First-principles data

orthorhombic NaMoO8P2 [P212121, #19] was studied in HSE06, where its calculated min. direct gap equals 3.33 eV.
CaAu2GeSe2S2 [C2] was studied in HSE06, where its calculated min. direct gap equals 1.95 eV, its calculated fundamental gap including spin–orbit effects equals 1.64 eV and its calculated SOC-corrected minimum direct gap equals 1.89 eV.
Within HSE06, orthorhombic Mg3Li2H8 [Cmce, #64] is found to have a calculated min. direct gap of 4.22 eV and a calculated fundamental gap including spin–orbit effects of 4.22 eV.
Within HSE06, RbMoO2(AsO4) [Fddd] is found to have a calculated min. direct gap of 4.20 eV and a calculated fundamental gap including spin–orbit effects of 4.20 eV.
Within HSE06, InAl3N4 [Cm] is found to have a calculated min. direct gap of 3.50 eV and a calculated fundamental gap including spin–orbit effects of 3.50 eV.
monoclinic MnCsP4O12 [P21, #4] was studied in HSE06, where its calculated min. direct gap equals 3.59 eV.
Within r²SCAN, tetragonal TiRa3O5 [I4/mcm, #140] is found to have a calculated min. direct gap of 3.25 eV and a calculated fundamental gap including spin–orbit effects of 3.14 eV.
Within HSE06, tetragonal FeNa4H6 [P4/mnc, #128] is found to have a calculated min. direct gap of 3.35 eV and a calculated fundamental gap including spin–orbit effects of 3.31 eV.